Q: What does rev-vdW-DF2 give for SiH2I2* on Si-terminated RhSi(011) (MnP prototype, b < a < c) at a preadsorbed Si coverage of 12.6 nm⁻² (lateral cell area: 1.58 nm²) (remark: the search may have missed a lower arrangement of the layer)?
A: The largest I-Si bond length inside the adsorbate is 2.48 Å and the Si–H bond length in the adsorbate is 1.49 Å.

Task: estimate the rev-vdW-DF2 result for SiH2I2 adsorbed on Si-terminated TaSi2(10-12) precovered with 7.9 CH3 per nm² (1.53 nm² cell) (remark: the surface itself rearranges; an adsorbed state may be short-lived; it may split as it lands; the layer has a lower arrangement that the search missed).
Answer: largest I-Si bond length inside the adsorbate 2.46 Å and Si–H bond length in the adsorbate 1.49 Å